Crystal  Symmetry  System  Functional  Result
VCu5  Cmmm  -  r2SCAN meta-GGA  density 8.380 g/cm³; mean distance to the nearest neighbour 2.535 Å; lattice constant a 3.730 Å; lattice constant b 10.67 Å; lattice constant c 3.671 Å; mean distance from the Cu site to its 12 nearest neighbours 2.580 Å
Y6N5F  C2/m  +2% biaxial strain in the (001) plane, other dimensions held  PET-MAD-S 1.6 (machine-learned potential)  energy relative to the unstrained cell 12.68 meV/atom; mean in-plane stress, positive in tension 6.506 GPa